First-principles data

cubic perovskite SrZrO$_{3}$ was studied in HSE, where its computed smallest direct gap equals 5.283 eV.
WMoSSe$_{3}$ (P3m1) was studied in GFN1-xTB (tight binding), where its computed smallest direct gap equals 0.939 eV.
Within DFT-LDA, HfSi$_{2}$GeO$_{8}$ (P-1) (at 12 gigapascals) is found to have a computed smallest direct gap of 2.916 eV.
Within GGA-PBEsol, Sr$_{2}$HfPbO$_{6}$ (P4/mmm) is found to have a computed smallest direct gap of 1.019 eV.
Li$_{2}$AgSb (Cmcm) (under biaxial strain of +2.4% in the (001) plane) was studied in HSE06@PBE, where its computed smallest direct gap equals 0.705 eV.
Pb$_{2}$ZrSnO$_{6}$ (R3m) was studied in GGA-PBE, where its computed smallest direct gap equals 2.973 eV.
Within HSE03, ordered Hf$_{0.5}$Ti$_{0.5}$S$_{2}$ (P-3m1) (+1.2% strain applied along the [0001] axis) is found to have a computed smallest direct gap of 1.067 eV.
Within HSE, Ga4SbP3 (P-43m) is found to have a computed smallest direct gap of 1.111 eV.